crystal  system  theory  remark  result
W(110), with half a layer of O in threefold hollows (2×1)  reaction MoO2Cl2 → MoO2Cl* + Cl*, 1.13 nm² cell  optB88-vdW//r²SCAN+rVV10  r2SCAN+rVV10 missed its lab check on barriers; a lower path may exist; a structure isn't fully relaxed; other bonds change too  transition-state energy (relative to the separated reactants) -1.79 eV
bare Ru(0001)  reaction [C2H4S2]H* + Hf(NMe2)4 → [C2H4S2]Hf(NMe2)3* + HNMe2 (Hf(NMe2)4 = tetrakis(dimethylamido)hafnium) at a full inhibitor layer of 1,2-ethanedithiol (bound by ethanedithiol → C2H5S2* + ½ H2; 3.2 per nm²), less one molecule per cell,, 1.57 nm² cell  optB88-vdW//r²SCAN+rVV10  not checked against measurements  transition-state energy (relative to the separated reactants) -0.94 eV; activation barrier (from the adsorbed state) 0.34 eV; reaction energy (from the separated reactants to the adsorbed products) -2.15 eV; reaction energy (from the separated reactants to the separated products) -1.53 eV
bare Cu(111)  reaction Ru(EtCp)(dmpd) → C14H19Ru* + H* (by C-H scission; Ru(EtCp)(dmpd) = (2,4-dimethylpentadienyl)(ethylcyclopentadienyl)ruthenium) at a full inhibitor layer of 3-hexyne (bound by hexyne → C6H9* + ½ H2; 2.7 per nm²), less one molecule per cell,, 1.48 nm² cell  optB88-vdW//r²SCAN+rVV10  not checked against measurements; an unconfirmed saddle; the inhibitors move aside, over an unknown barrier  transition-state energy (relative to the separated reactants) 0.72 eV; activation barrier (from the adsorbed state) 1.83 eV; shift of the transition-state energy by the inhibitor (inhibited less uninhibited surface, each at its best site) 0.53 eV
methylated amorphous SiO2 (a model of SiOCH), with 2.8 Si-CH3 and 1.4 OH per nm²  reaction O-[C3H9Si]* + Si(NCO)4 → O-Si(NCO)3* + [C3H9Si]NCO at a full inhibitor layer of (dimethylamino)trimethylsilane (bound by SiMe3(NMe2) + H* → SiC3H9* + C2H7N; 0.7 per nm²), 1.45 nm² cell  rev-vdW-DF2//r²SCAN+rVV10  not checked against measurements; one patch of a glass that a learned potential made; the slab may have a lower form  transition-state energy (relative to the separated reactants) 1.75 eV; activation barrier (from the adsorbed state) 2.40 eV; reaction energy (from the separated reactants to the adsorbed products) -0.66 eV; reaction energy (from the separated reactants to the separated products) -0.35 eV
a-HfO2 with a surface OH coverage of 6.7 per nm²  reaction O-H* + HfCl4 → O-HfCl3* + HCl at a full inhibitor layer of butyl(dimethylamino)dimethylsilane (bound by SiMe2(nBu)(NMe2) + H* → SiC6H15* + C2H7N; 2.5 per nm²), less one molecule per cell,, 1.19 nm² cell  r²SCAN+rVV10  not checked against measurements; one patch of a glass that a learned potential made  transition-state energy (relative to the separated reactants) -0.54 eV; activation barrier (from the adsorbed state) 1.11 eV; shift of the transition-state energy by the inhibitor (inhibited less uninhibited surface, each at its best site) 1.10 eV; reaction energy (from the separated reactants to the adsorbed products) -0.66 eV; reaction energy (from the separated reactants to the separated products) -0.47 eV
clean TiN(100)  reaction [C12H28NSi]* + Ru(EtCp)2 → EtCp* + [C12H28NSi]Ru(EtCp)* (Ru(EtCp)2 = bis(ethylcyclopentadienyl)ruthenium) at a full inhibitor layer of (dimethylamino)dimethyl(octyl)silane (bound by SiMe2(nOct)(NMe2) → SiC12H28N* + ½ H2; 1.1 per nm²), less one molecule per cell,, 1.78 nm² cell  rev-vdW-DF2//r²SCAN+rVV10  not checked against measurements; from a constrained structure, not a true saddle; its electronic state is in doubt  transition-state energy (relative to the separated reactants) 4.14 eV; activation barrier (from the adsorbed state) 5.23 eV
clean Mo(110)  reaction [C4H9S]* + AlCl3 → Cl* + [C4H9S]AlCl2* at a full inhibitor layer of butanethiol (bound by BuSH → C4H9S* + ½ H2; 5.9 per nm²), less one molecule per cell,, 1.54 nm² cell  r²SCAN+rVV10  not checked against measurements; the top may be a constrained point on the way into the layer  transition-state energy (relative to the separated reactants) -0.08 eV
a-Al2O3 with a surface OH coverage of 7.2 per nm²  reaction O-[C10H23Si]* + MoO2Cl2 → O-MoOCl2(O[C10H23Si])* at a full inhibitor layer of (dimethylamino)dimethyl(octyl)silane (bound by SiMe2(nOct)(NMe2) + H* → SiC10H23* + C2H7N; 2.7 per nm²), 1.11 nm² cell  optB88-vdW//r²SCAN+rVV10  not checked against measurements; an unconfirmed saddle; one patch of a glass that a learned potential made; the slab has a lower form  transition-state energy (relative to the separated reactants) 0.60 eV; activation barrier (from the adsorbed state) 1.42 eV